Calculated properties

amorphous silicon oxycarbide with 9% C and no H (modelled as Si42C10O64), one NO molecule, at one cell's lowest site, centred 3.09 Å from the nearest atom of the undisturbed glass, closest contact N to O 2.87 Å, at rest
functional: r²SCAN+rVV10
remark: the glass is a bond-switching model; the search can miss sites where the gas takes an electron or reacts
Bader charge of the molecule: 0.00 e
share of the free molecule's spin that stays on it: 0.97
bond length in the molecule: 1.164 Å
largest displacement of an atom of the glass: 0.01 Å
strain energy of the glass: 0.00 eV

bare NiSi(010), in the setting Pnma, whose b is the shortest axis, surface Si atom (bonded to 4 Ni and Si, and to Sn of the adsorbate; 0.1 Å above the adsorbate-free surface's top heavy atom) beside reacted SnCl4 (split into Cl2Sn (on Ni and Si) and 2 × Cl (on Si)), coverage 0.89 per nm²
functional: r²SCAN+rVV10
remark: the thin slab distorts; the surface is metastable, as it has a lower form; other products may be lower
shortest bond length Si-Ni: 2.36 Å
longest bond length Si-Ni: 2.57 Å
bond length Si-Si: 2.48 Å
bond length Si-Sn (to the adsorbate): 2.68 Å

amorphous Al2O3 with 7.2×10¹⁴ OH/cm², MoCl5 adsorbed on a full inhibitor layer of butylphosphonic acid (bound by BuPO3H2 + OH* → PC4H10O3* + H2O; 5.4 per nm²), less one molecule per cell,, A = 1.11 nm² per cell
functional: r²SCAN+rVV10
remark: one patch of a glass that a learned potential made; the reference layer relaxed to a lower form; the slab has a lower form
shortest distance from the molecule's Cl to the surface's H: 2.21 Å
shortest distance from the molecule's Mo to an inhibitor's O: 1.94 Å
height of the precursor's Mo above the undisturbed layer's top heavy atom: -2.4 Å
net Bader charge of the adsorbed molecule: -0.29 e

C2H4(ads) → CH2CH(ads) + H(ads) on Rh(111) at a CH precoverage of 4.0 nm⁻², in-plane cell area 1.01 nm²
functional: harmonic transition-state theory on r²SCAN+rVV10//rev-vdW-DF2
remark: the same calculation in rev-vdW-DF2 missed its lab check on clean surfaces' barriers; the slab's lower magnetic state isn't used
log10 of the forward rate constant in s⁻¹ (200 °C): 10.2
log10 of the forward rate constant in s⁻¹ (300 °C): 10.5
log10 of the forward rate constant in s⁻¹ (400 °C): 10.8
log10 of the backward rate constant in s⁻¹ (300 °C, per site at unit coverages): 8.8

wurtzite-structure ZnO with 66.7% of its cation sites occupied by Mg, film orientation (0001), biaxial strain -3%, one Mg32Zn16O48 SQS, switching path: uniform, via layered hexagonal
functional: HSE06 on r²SCAN+rVV10 geometries
remark: not checked against measurements
switching barrier: 265.9 meV per formula unit

aqueous Si–N bond cleavage in Si(NHSiH3)(OH)2-NHSiH3 (Si3N4 cluster model) by H2O with the assistance of H3PO4, 3 additional explicit water molecules, 1 M etchant, associative mechanism
functional: PBE0-D3(BJ)/SMD//B3LYP-D4
remark: this method missed its lab check
Gibbs energy of the fourth transition state relative to the separated reactants (Si-N breaks, 25 °C): 20.2 kJ/mol
Gibbs energy of the product complex relative to the separated reactants (25 °C): -36.5 kJ/mol

amorphous InGaZnO4, O atom (of a hydroxyl; neighbours Ga at 1.92 Å (which has 4 O), Zn at 2.16 Å (5 O); H at 0.975 Å; 0.97 Å from the defect) at interstitial H (charge +1; as a hydroxyl; nearest metals Ga at 2.3 Å, Zn at 2.4 Å, Zn at 2.6 Å, In at 2.8 Å and In at 2.8 Å)
functional: r²SCAN with a full core hole
remark: such values missed their lab check; a learned potential made the glass; includes a lasting rearrangement of the glass
shift of the onset of the O K-edge absorption (relative to the same atom without the defect): 1.83 eV
shift of the centroid of the O K-edge absorption (relative to the same atom without the defect): 1.14 eV

one Bi atom on a perfect, vacancy-free 1T-SnS2 ML sheet (freestanding), at its adsorption site
functional: r²SCAN+rVV10
remark: the spin state depends on the k-mesh
Hirshfeld moment of Bi: 0.04 μB
net spin moment: 1 μB

conversion of the ring substituent C(CH3)2 to C(CH2)(CH3) in adsorbed cyclo[C(C(CH3)2)CHCHC(CH3)CHCH] by O*, with formation of OH*, on Ru(10-11)
functional: harmonic transition-state theory on r²SCAN+rVV10//rev-vdW-DF2
remark: the same calculation in rev-vdW-DF2 missed its lab check on barriers
log10 of the forward rate constant in s⁻¹ (200 °C, per site at unit coverages): 1.4
log10 of the forward rate constant in s⁻¹ (300 °C, per site at unit coverages): 3.4
log10 of the forward rate constant in s⁻¹ (400 °C, per site at unit coverages): 4.7
log10 of the backward rate constant in s⁻¹ (300 °C, per site at unit coverages): 1.9

diffusion of the interstitial H along the Σ7 (321)[-111] symmetric tilt grain boundary in diamond-cubic Si, charge state -1
functional: r²SCAN
remark: not checked against measurements; no finite-size charge correction
migration barrier (along [-111]): 0.98 eV
migration barrier (along [1-45]): 0.98 eV
migration barrier in the easiest direction minus the bulk's: 0.56 eV

gaseous Ti(OiPr), name: isopropoxotitanium
functional: binary-encounter-Bethe (BEB) theory on Hartree-Fock orbitals with an ωB97M-V threshold
remark: not checked against measurements; Hartree-Fock's electronic state may differ from DFT's; a ground state's spin is unsure
peak total electron-impact ionization cross section: 13.9 Å²
electron energy at the peak of the ionization cross section: 73 eV

C (carbon) in Fd-3m, substitutional scandium dopant (Sc_C), -1 charge state, 1 × 10²⁰ defects per cm³, excluding phonon scattering by free carriers
functional: r²SCAN + T-matrix and Boltzmann transport
remark: this method missed its lab check on dopants that give free carriers; may not be converged in the phonon mesh
reduction of the lattice thermal conductivity at 300 K: 80 %
added thermal resistivity at 300 K: 1.7 m K/kW

surface reaction SiH2N(C(CH3)(NCH(CH3)2))(CH(CH3)2)(ads) → SiHN(C(CH3)(NCH(CH3)2))(CH(CH3)2)(ads) + H(ads) on Cu(111)
functional: harmonic transition-state theory on optB88-vdW//rev-vdW-DF2
remark: the same calculation in rev-vdW-DF2 missed its lab check on barriers
log10 of the forward rate constant in s⁻¹ (200 °C): 7.5
log10 of the forward rate constant in s⁻¹ (300 °C): 8.5
log10 of the forward rate constant in s⁻¹ (400 °C): 9.2
log10 of the backward rate constant in s⁻¹ (300 °C, per site at unit coverages): 11.2

the gas-phase dissociative electron attachment e⁻ + FeCp(OH) → Fe(OH) + Cp⁻
functional: ωB97M-V//ωB97X-D3(BJ)
remark: not checked against measurements; a ground state's spin is unsure
thermochemical threshold energy at 0 K: 1.95 eV

Y-doped polar orthorhombic HfO2 (Pca2₁) with Y on 12.5% of cation sites and charge-compensating vacancies on 3.12% of O sites, σ = 0, single SQS configuration, Hf28Y4O62
functional: r²SCAN+rVV10
mean Born effective charge of Y: 3.94 e
mean Born effective charge of Hf: 5.13 e
mean Born effective charge of O: -2.57 e

reactant complex of the gas-phase ligand exchange Si(CH3)3(N(CH3)2) + SiH2Cl2 → SiCl(CH3)3 + SiH2ClN(CH3)2, singlet state
functional: r²SCAN-D4//ωB97X-D3(BJ)
remark: not checked against measurements
enthalpy at 298 K relative to the separated reactants: -17.5 kJ/mol

Ba-doped m-HfO2 (P21/c), 3.12 cat% Ba, with 1.56% compensating O vacancies, film constrained in plane to the (001) net of the polar phase, biaxially strained by -2%, own lowest-energy orientation, alloy modeled by one Hf31BaO63 SQS
functional: r²SCAN+rVV10
volume per cation site: 33.47 Å³
mean in-plane stress (positive if tensile): -9.5 GPa

amorphous Si3N4 with 4.3 NH2 and 4.3 NH per nm², tricarbonyl(trimethylenemethane)ruthenium adsorbed, 1.16 nm² cell
functional: transition-state theory on optB88-vdW//r²SCAN+rVV10
remark: not checked against measurements; one patch of a glass that a learned potential made; the slab has a lower form
Arrhenius activation energy of molecular desorption (250 °C): 0.66 eV
log10 of the rate constant of molecular desorption in s⁻¹ (150 °C): 9.1
log10 of the rate constant of molecular desorption in s⁻¹ (250 °C): 10.6
log10 of the rate constant of molecular desorption in s⁻¹ (350 °C): 11.7
log10 of the rate constant of molecular desorption in s⁻¹ (450 °C): 12.4

gas-phase dissociative ionization e⁻ + EtC≡CEt → CH3CH2CCCH2CH2 + H⁺ + 2 e⁻, parent molecule: 3-hexyne
functional: PBE0-D3(BJ)//ωB97X-D3(BJ)
thermochemical threshold energy at 0 K: 17.81 eV

gas-phase reaction Ti(nBu)Cl3 → TiHCl3 + C4H8, C4H8: 1-butene
functional: transition-state theory on ωB97M-V//PBE0-D3(BJ)
remark: not checked against measurements; the saddle lies below the separated products
log10 of the high-pressure rate constant in s⁻¹ (200 °C): -1.2
log10 of the high-pressure rate constant in s⁻¹ (300 °C): 1.3
log10 of the high-pressure rate constant in s⁻¹ (400 °C): 3.1

Cs–Pb pair (neutral atoms, isolated), lowest unrestricted SCF solution located
functional: scalar-relativistic PBE0
remark: unlike r2SCAN's
net number of unpaired spins (0.9 Å apart): 3

the aqueous cleavage of the Si-C bond of Si(OH)3-CH3 (a cluster model of a low-k organosilicate) by water (helped by NH3), 3 further explicit waters, etchant at 1 mol/L, associative path
functional: ωB97M-V/SMD//B3LYP-D4
remark: this method missed its lab check
Gibbs energy barrier at 25 °C (largest rise from the reactants or any minimum reached first): 162.6 kJ/mol
log10 of the Eyring rate per bond in s⁻¹ (25 °C, 1 mol/L of etchant): -15.7
log10 of the second-order Eyring rate constant per bond in L mol⁻¹ s⁻¹ (25 °C, dilute limit): -15.7

one N atom replacing one O atom in amorphous In-Zn oxide (In:Zn atomic ratio 1:2), on a fourfold-coordinated O site with Zn (1.92, 1.99, 2.06 Å) and In (2.28 Å) neighbors in the pristine host
functional: HISS
remark: a learned potential made the glass; not checked against measurements, and a related check on crystals missed; a single hole may be bound too weakly; one site in one model
effective correlation energy U: -0.23 eV

thermal ALD of Ir on Ir(111) from Ir(C2H4)2(acac), then O2, then CH3OH, doses: 10 Pa for 2 s then 100 Pa for 10 s then 100 Pa for 10 s, with 5 s purges, acac: acetylacetonate
functional: a mean-field microkinetic model on rev-vdW-DF2 (worse than guessing on published processes)
remark: this model missed its lab check; depends on steps whose barriers are unknown; the model has no sink for the precursor's carbon, so any that stays limits growth; no sign that the precursor is stable; rests on which adsorbates are assumed to crowd each other; the precursor may go on decomposing, so the real window may end far lower; the film may be impure; near this end, the outcome rests on a by-product's vapour pressure, which is very unsure
highest temperature of the ALD window (scanned from 50 to 400 °C): 300 °C

the gas-phase abstraction NbCl5 + H → NbCl4 + HCl
functional: ωB97X-D3(BJ)
activation entropy at 298 K and 1 bar (from separated reactants, doublet path): -80.0 J/(mol K)
zero-point contribution to the activation enthalpy (from separated reactants, doublet path): 3.2 kJ/mol

molybdenite (molybdenum disulfide) in P6_3/mmc, arsenic replacing molybdenum (As_Mo)
functional: G0W0@r²SCAN + r²SCAN+rVV10 relaxation energies
remark: a charge may not be stable; not converged with the cell's size; not checked against measurements
transition level above valence band (-1/-2): 1.38 eV

ZnO (zinc oxide) in P6_3mc, substitutional P on the O site at the (10-10) IDB*, charge state -1
functional: HSE06 on r²SCAN geometries
remark: not checked against measurements
segregation energy (on the site nearest the fault plane, negative if bound): 0.099 eV
segregation energy (on the lowest site near the fault, negative if bound): -0.023 eV

reaction 3 RuSi(s) + Ru(acac)3(g) → 3 SiO2(s) + 4 Ru(s) + 39/4 C(s) + 21/4 CH4(g), acac: acetylacetonate
functional: optB88-vdW//rev-vdW-DF2
remark: this method missed its lab check, putting depositions too far uphill
electronic reaction energy: -16.52 eV
reaction free energy with each gas at 1 bar (200 °C): -18.58 eV
reaction free energy with each gas at 1 bar (300 °C): -18.94 eV
reaction free energy with each gas at 1 bar (400 °C): -19.27 eV

HfO2(-111) (monoclinic, hydroxylated, terminal OH 2.3/nm², bridging OH 2.3/nm²), band of the O-H stretch of hydrogen-bonded OH bonded to two Hf (one mode per cell) at the reacting site before the step OH* + aniline → NHPh* + H2O, in-plane cell area of 1.3 nm²
functional: r²SCAN+rVV10
remark: such values missed their lab check in r2SCAN+rVV10
harmonic wavenumber: 3112 cm-1
harmonic wavenumber with D in place of H: 2270 cm-1

LaPd in Cmcm
functional: GGA-PBEsol
remark: not checked against measurements
ballistic conductance per area (across the (001) plane): 0.733 ×10¹⁵ S/m²
ballistic conductance per area (across the (100) plane): 0.561 ×10¹⁵ S/m²
ballistic conductance per area (across the (010) plane): 0.515 ×10¹⁵ S/m²
ballistic conductance per area (across the (110) plane): 0.571 ×10¹⁵ S/m²
ballistic conductance per area (across the (101) plane): 0.679 ×10¹⁵ S/m²
ballistic conductance per area (across the (011) plane): 0.698 ×10¹⁵ S/m²

Al(CH2CHCH2)(CH3)2 adsorbate on the Al/Co-terminated CoAl(110) facet
functional: rev-vdW-DF2
remark: a bond is so stretched that an adsorbate may be little more than its pieces; some starts fell apart, so it may be short-lived
shortest bond from adsorbate Al to surface Co: 2.39 Å
shortest bond from adsorbate Al to surface Al: 2.97 Å
shortest bond from adsorbate C to surface Co: 2.06 Å
longest C-C bond length within the adsorbate: 1.48 Å
longest Al-C bond length within the adsorbate: 2.00 Å

single titanium atom adsorbed on the Si-terminated (111) facet of TiSi2 in the C54 phase, ideal cut, with a the shortest axis and c the longest
functional: r²SCAN
remark: not checked against measurements; a lower path may exist; uses lower magnetic states in which it wasn't relaxed; another, rearranged cut of this plane is lower; the path runs obliquely to this direction
Vineyard attempt frequency (across [-110]): 13 THz
magnitude of the saddle's imaginary frequency (across [-110]): 2.3 THz